Calculated properties

At the ωB97X-D3(BJ) level, the reactant complex of the gas-phase abstraction Cu(acac)2 + NH2 → Cu(CH3C(O)CHC(CH2)O)(acac) + NH3 (triplet; acac: acetylacetonate) shows an interatomic distance R(C-H) for the bond cleaved during the reaction of 1.10 angstrom, a carbon-hydrogen bond order from Mayer analysis for the bond that the reaction breaks of 0.95, a distance between the N and H atoms that become bonded in the reaction of 3.00 angstrom and a N-H MBO (bond formed on reaction) of 0.00.
At the ωB97X-D3(BJ) level, the reactant complex of the gas-phase abstraction Ru(cymene)(chd) + OH → Ru(cyclo[CH2CHCHCHCHCH])(cymene) + H2O (doublet; chd: 1,3-cyclohexadiene, cymene: p-cymene) shows an interatomic distance R(C-H) for the bond cleaved during the reaction of 1.10 angstrom, a carbon-hydrogen bond order from Mayer analysis for the bond that the reaction breaks of 0.92, a distance between the O and H atoms that become bonded in the reaction of 2.51 angstrom and an O-H MBO (bond formed on reaction) of 0.02.
At the ωB97X-D3(BJ) level, the gas-phase abstraction Rh(EtCp)(CO)2 + H → Rh(cyclo[C(CHCH3)CHCHCHCH])(CO)2 + H2 shows a length of the reacting C–H bond in the first reactant of 1.10 angstrom, a MBO of the reacting C–H bond in reactant 1 of 0.94, a first reactant's Hirshfeld charge on rhodium of 0.21 e and a Hirshfeld charge q(C) at the first reactant's reaction site of -0.07 e.
At the ωB97X-D3(BJ) level, the transition state of the gas-phase abstraction Rh(MeCp)(chd) + OH → Rh(cyclo[CH2CHCHCHCHCH])(MeCp) + H2O (doublet path; chd: 1,3-cyclohexadiene) shows an interatomic distance R(C-H) of the cleaving bond of 1.37 angstrom, a Mayer bond order of the scissile carbon–hydrogen bond of 0.51, a d(O–H) of the forming bond of 1.23 angstrom and a MBO of the forming O–H bond of 0.45.
At the ωB97X-D3(BJ) level, the reactant complex of the gas-phase abstraction Pt(CH3)2(cod) + NH2 → Pt(CH2)(CH3)(cod) + NH3 (doublet; cod: 1,5-cyclooctadiene) shows an interatomic distance R(C-H) for the bond cleaved during the reaction of 1.10 angstrom, a carbon-hydrogen bond order from Mayer analysis for the bond that the reaction breaks of 0.93, a distance between the N and H atoms that become bonded in the reaction of 2.88 angstrom and a N-H MBO (bond formed on reaction) of 0.00.
At the ωB97X-D3(BJ) level, the reactant complex of the gas-phase abstraction Al(CH3CH(CH3)O)(CH3)2 + CF3 → Al(CH3CH(CH2)O)(CH3)2 + CHF3 (doublet) shows an interatomic distance R(C-H) for the bond cleaved during the reaction of 1.10 angstrom, a carbon-hydrogen bond order from Mayer analysis for the bond that the reaction breaks of 0.97, a distance between the C and H atoms that become bonded in the reaction of 3.36 angstrom and a C-H MBO (bond formed on reaction) of 0.00.
At the ωB97X-D3(BJ) level, the transition state of the gas-phase abstraction Co(EtCp)2 + H → Co(cyclo[C(CH2CH2)CHCHCHCH])(EtCp) + H2 (along the triplet reaction coordinate) shows an interatomic distance R(C-H) of the cleaving bond of 1.40 angstrom, a Mayer bond order of the scissile carbon–hydrogen bond of 0.44, a d(H–H) of the forming bond of 0.92 angstrom and a H-H Mayer bond order (forming bond) of 0.56.
At the ωB97X-D3(BJ) level, Nb(N(CH3)2)5(g) + H(g) → Nb(CH3NCH2)(N(CH3)2)4(g) + H2(g) shows a length of the reacting C–H bond in the first reactant of 1.10 angstrom, a MBO of the reacting C–H bond in reactant 1 of 0.96, a first reactant's Hirshfeld charge on niobium of 0.85 e and a Hirshfeld charge q(C) at the first reactant's reaction site of -0.08 e.
At the ωB97X-D3(BJ) level, the gas-phase abstraction process Al(CH3CH(CH3)O)(CH3)2 + Cl → Al(CH3CH(CH2)O)(CH3)2 + HCl shows a length of the reacting C–H bond in the first reactant of 1.10 angstrom, a MBO of the reacting C–H bond in reactant 1 of 0.97, a first reactant's Hirshfeld charge on aluminum of 0.61 e and a Hirshfeld charge q(C) at the first reactant's reaction site of -0.12 e.
At the ωB97X-D3(BJ) level, the gas-phase abstraction Ni(EtCp)2 + F → Ni(cyclo[C(CHCH3)CHCHCHCH])(EtCp) + HF shows a length of the reacting C–H bond in the first reactant of 1.10 angstrom, a MBO of the reacting C–H bond in reactant 1 of 0.94, a first reactant's Hirshfeld charge on nickel of 0.22 e and a Hirshfeld charge q(C) at the first reactant's reaction site of -0.07 e.
At the ωB97X-D3(BJ) level, the gas-phase abstraction pathway from SiH3N(CH3)2 + F to SiH3N(CH2)(CH3) + HF shows a length of the reacting C–H bond in the first reactant of 1.11 angstrom, a MBO of the reacting C–H bond in reactant 1 of 0.96 and a Hirshfeld charge q(C) at the first reactant's reaction site of -0.06 e.
According to ωB97X-D3(BJ), the pre-reactive complex of the abstraction Pt(CH3)2(CO)2 + Cl → Pt(CH2)(CH3)(CO)2 + HCl in the gas phase (spin-1/2 state) has an interatomic distance R(C-H) for the bond cleaved during the reaction of 1.10 angstrom, a carbon-hydrogen bond order from Mayer analysis for the bond that the reaction breaks of 0.95, a distance between the Cl and H atoms that become bonded in the reaction of 3.00 angstrom and a Cl-H MBO (bond formed on reaction) of 0.00.
At the ωB97X-D3(BJ) level, the reactant complex of the gas-phase abstraction W((CH3)3CN)2(N(CH3)2)2 + OH → W(CH3C(CH2)(CH3)N)((CH3)3CN)(N(CH3)2)2 + H2O (doublet) shows an interatomic distance R(C-H) for the bond cleaved during the reaction of 1.10 angstrom, a carbon-hydrogen bond order from Mayer analysis for the bond that the reaction breaks of 0.96, a distance between the O and H atoms that become bonded in the reaction of 3.68 angstrom and an O-H MBO (bond formed on reaction) of 0.00.
At the ωB97X-D3(BJ) level, the gas-phase abstraction Ru(cod)(CO)3 + O → Ru(cyclo[CH2CH2CHCHCH2CHCHCH])(CO)3 + OH (cod: 1,5-cyclooctadiene) shows a length of the reacting C–H bond in the first reactant of 1.10 angstrom, a MBO of the reacting C–H bond in reactant 1 of 0.94, a first reactant's Hirshfeld charge on ruthenium of 0.27 e and a Hirshfeld charge q(C) at the first reactant's reaction site of -0.07 e.